{"formula": "zinc titanium nitride (ZnTiN2)", "sg": "P-4m2, no. 115", "xc": "G₀W₀@r²SCAN (with r²SCAN's spin-orbit coupling added)", "calculated smallest direct gap from G0W0 with spin-orbit coupling [eV]": 3.93, "calculated ΔE_g (direct minus fundamental, SOC-corrected G0W0) [eV]": 1.28}
{"formula": "Ga2 Sn1 Te1", "sg": "I-42d, no. 122", "xc": "G₀W₀@r²SCAN (with r²SCAN's spin-orbit coupling added)", "calculated smallest direct gap from G0W0 with spin-orbit coupling [eV]": 0.48, "calculated ΔE_g (direct minus fundamental, SOC-corrected G0W0) [eV]": 0.00}
{"formula": "Al1 Ga1 O3", "sg": "R-3, no. 148", "xc": "G₀W₀@r²SCAN (with r²SCAN's spin-orbit coupling added)", "calculated smallest direct gap from G0W0 with spin-orbit coupling [eV]": 7.29, "calculated ΔE_g (direct minus fundamental, SOC-corrected G0W0) [eV]": 0.16}
{"formula": "MgZn4Te5", "sg": "P3m1", "xc": "G₀W₀@r²SCAN (with r²SCAN's spin-orbit coupling added)", "calculated smallest direct gap from G0W0 with spin-orbit coupling [eV]": 2.36, "calculated ΔE_g (direct minus fundamental, SOC-corrected G0W0) [eV]": 0.00}
{"formula": "ZnSiO3", "sg": "Pbca", "xc": "G₀W₀@r²SCAN (with r²SCAN's spin-orbit coupling added)", "calculated smallest direct gap from G0W0 with spin-orbit coupling [eV]": 6.68, "calculated ΔE_g (direct minus fundamental, SOC-corrected G0W0) [eV]": 0.00}
{"formula": "Ca3Mg2O2N2", "sg": "R-3m", "xc": "G₀W₀@r²SCAN", "calculated smallest direct gap from G0W0 with spin-orbit coupling [eV]": 4.55, "calculated ΔE_g (direct minus fundamental, SOC-corrected G0W0) [eV]": 0.00}
{"formula": "normal spinel magnesium orthostannate", "xc": "G₀W₀@r²SCAN (with r²SCAN's spin-orbit coupling added)", "calculated smallest direct gap from G0W0 with spin-orbit coupling [eV]": 4.76, "calculated ΔE_g (direct minus fundamental, SOC-corrected G0W0) [eV]": 0.00}
{"formula": "C3 Sc4", "sg": "I-43d, no. 220", "xc": "G₀W₀@r²SCAN", "calculated smallest direct gap from G0W0 with spin-orbit coupling [eV]": 1.04, "calculated ΔE_g (direct minus fundamental, SOC-corrected G0W0) [eV]": 0.00}
{"formula": "Ge1 Mg2 S4", "sg": "Imma, no. 74", "xc": "G₀W₀@r²SCAN (with r²SCAN's spin-orbit coupling added)", "calculated smallest direct gap from G0W0 with spin-orbit coupling [eV]": 1.69, "calculated ΔE_g (direct minus fundamental, SOC-corrected G0W0) [eV]": 0.03}
{"formula": "As1 B2 P1", "sg": "I-42d, no. 122", "xc": "G₀W₀@r²SCAN (with r²SCAN's spin-orbit coupling added)", "calculated smallest direct gap from G0W0 with spin-orbit coupling [eV]": 2.21, "calculated ΔE_g (direct minus fundamental, SOC-corrected G0W0) [eV]": 0.20}
{"formula": "Nb1 O4 Sb1", "sg": "Pna21, no. 33", "xc": "G₀W₀@r²SCAN (with r²SCAN's spin-orbit coupling added)", "calculated smallest direct gap from G0W0 with spin-orbit coupling [eV]": 4.17, "calculated ΔE_g (direct minus fundamental, SOC-corrected G0W0) [eV]": 0.12}
{"formula": "Ca4 Li1 Na1 O2 Sb2", "sg": "Pmm2, no. 25", "xc": "G₀W₀@r²SCAN (with r²SCAN's spin-orbit coupling added)", "calculated smallest direct gap from G0W0 with spin-orbit coupling [eV]": 2.07, "calculated ΔE_g (direct minus fundamental, SOC-corrected G0W0) [eV]": 0.00}
{"formula": "B3 N1 O9 Si3", "sg": "R32, no. 155", "xc": "G₀W₀@r²SCAN", "calculated smallest direct gap from G0W0 with spin-orbit coupling [eV]": 9.29, "calculated ΔE_g (direct minus fundamental, SOC-corrected G0W0) [eV]": 0.00}
{"formula": "LaSbS4", "sg": "I41/a", "xc": "G₀W₀@r²SCAN (with r²SCAN's spin-orbit coupling added)", "calculated smallest direct gap from G0W0 with spin-orbit coupling [eV]": 1.94, "calculated ΔE_g (direct minus fundamental, SOC-corrected G0W0) [eV]": 0.30}
{"formula": "MgZn3Se4", "sg": "I-42m", "xc": "G₀W₀@r²SCAN (with r²SCAN's spin-orbit coupling added)", "calculated smallest direct gap from G0W0 with spin-orbit coupling [eV]": 3.07, "calculated ΔE_g (direct minus fundamental, SOC-corrected G0W0) [eV]": 0.00}
{"formula": "As1 Cd2 Ge2 P3", "sg": "C2, no. 5", "xc": "G₀W₀@r²SCAN (with r²SCAN's spin-orbit coupling added)", "calculated smallest direct gap from G0W0 with spin-orbit coupling [eV]": 1.32, "calculated ΔE_g (direct minus fundamental, SOC-corrected G0W0) [eV]": 0.00}
{"formula": "PbSn3O8", "sg": "P2", "xc": "G₀W₀@r²SCAN (with r²SCAN's spin-orbit coupling added)", "calculated smallest direct gap from G0W0 with spin-orbit coupling [eV]": 2.49, "calculated ΔE_g (direct minus fundamental, SOC-corrected G0W0) [eV]": 0.00}
{"formula": "Ca1 In2 P2", "sg": "P63/mmc, no. 194", "xc": "G₀W₀@r²SCAN (with r²SCAN's spin-orbit coupling added)", "calculated smallest direct gap from G0W0 with spin-orbit coupling [eV]": 1.43, "calculated ΔE_g (direct minus fundamental, SOC-corrected G0W0) [eV]": 0.12}
{"formula": "Cs2Sr2SbAsO6", "sg": "P21", "xc": "G₀W₀@r²SCAN (with r²SCAN's spin-orbit coupling added)", "calculated smallest direct gap from G0W0 with spin-orbit coupling [eV]": 5.89, "calculated ΔE_g (direct minus fundamental, SOC-corrected G0W0) [eV]": 0.09}
{"formula": "4H-AlN", "sg": "P63mc", "xc": "G₀W₀@r²SCAN", "calculated smallest direct gap from G0W0 with spin-orbit coupling [eV]": 6.35, "calculated ΔE_g (direct minus fundamental, SOC-corrected G0W0) [eV]": 0.24}
{"formula": "Mo2 Ru1 Se4", "sg": "P-1, no. 2", "xc": "G₀W₀@r²SCAN (with r²SCAN's spin-orbit coupling added)", "calculated smallest direct gap from G0W0 with spin-orbit coupling [eV]": 0.93, "calculated ΔE_g (direct minus fundamental, SOC-corrected G0W0) [eV]": 0.00}
{"formula": "chalcopyrite zinc tin diphosphide", "xc": "G₀W₀@r²SCAN (with r²SCAN's spin-orbit coupling added)", "calculated smallest direct gap from G0W0 with spin-orbit coupling [eV]": 1.64, "calculated ΔE_g (direct minus fundamental, SOC-corrected G0W0) [eV]": 0.00}
{"formula": "Hf1 Pt1 S4", "sg": "P-3m1, no. 164", "xc": "G₀W₀@r²SCAN (with r²SCAN's spin-orbit coupling added)", "calculated smallest direct gap from G0W0 with spin-orbit coupling [eV]": 2.20, "calculated ΔE_g (direct minus fundamental, SOC-corrected G0W0) [eV]": 0.64}
{"formula": "Cd4OS3", "sg": "Pmn21", "xc": "G₀W₀@r²SCAN (with r²SCAN's spin-orbit coupling added)", "calculated smallest direct gap from G0W0 with spin-orbit coupling [eV]": 1.95, "calculated ΔE_g (direct minus fundamental, SOC-corrected G0W0) [eV]": 0.00}
{"formula": "Bi1 P1 Se3", "sg": "R3c, no. 161", "xc": "G₀W₀@r²SCAN (with r²SCAN's spin-orbit coupling added)", "calculated smallest direct gap from G0W0 with spin-orbit coupling [eV]": 1.05, "calculated ΔE_g (direct minus fundamental, SOC-corrected G0W0) [eV]": 0.09}
{"formula": "LaB3O6", "sg": "P63", "xc": "G₀W₀@r²SCAN (with r²SCAN's spin-orbit coupling added)", "calculated smallest direct gap from G0W0 with spin-orbit coupling [eV]": 8.98, "calculated ΔE_g (direct minus fundamental, SOC-corrected G0W0) [eV]": 0.04}
{"formula": "Co2Al4O9", "sg": "P-3c1", "xc": "G₀W₀@r²SCAN", "calculated smallest direct gap from G0W0 with spin-orbit coupling [eV]": 3.63, "calculated ΔE_g (direct minus fundamental, SOC-corrected G0W0) [eV]": 0.03}
{"formula": "Mg3 Si2 Te6", "sg": "R-3, no. 148", "xc": "G₀W₀@r²SCAN (with r²SCAN's spin-orbit coupling added)", "calculated smallest direct gap from G0W0 with spin-orbit coupling [eV]": 2.37, "calculated ΔE_g (direct minus fundamental, SOC-corrected G0W0) [eV]": 0.00}
{"formula": "Ga2 Po1 Si1", "sg": "I-42d, no. 122", "xc": "G₀W₀@r²SCAN (with r²SCAN's spin-orbit coupling added)", "calculated smallest direct gap from G0W0 with spin-orbit coupling [eV]": 0.57, "calculated ΔE_g (direct minus fundamental, SOC-corrected G0W0) [eV]": 0.00}
{"formula": "Na4CaBi2", "sg": "I-42d", "xc": "G₀W₀@r²SCAN (with r²SCAN's spin-orbit coupling added)", "calculated smallest direct gap from G0W0 with spin-orbit coupling [eV]": 1.03, "calculated ΔE_g (direct minus fundamental, SOC-corrected G0W0) [eV]": 0.00}
{"formula": "beryllium telluride (BeTe)", "sg": "P63mc, no. 186", "xc": "G₀W₀@r²SCAN (with r²SCAN's spin-orbit coupling added)", "calculated smallest direct gap from G0W0 with spin-orbit coupling [eV]": 3.94, "calculated ΔE_g (direct minus fundamental, SOC-corrected G0W0) [eV]": 0.78}
{"formula": "TlAlTe2", "sg": "I4/mcm", "xc": "G₀W₀@r²SCAN (with r²SCAN's spin-orbit coupling added)", "calculated smallest direct gap from G0W0 with spin-orbit coupling [eV]": 1.22, "calculated ΔE_g (direct minus fundamental, SOC-corrected G0W0) [eV]": 0.00}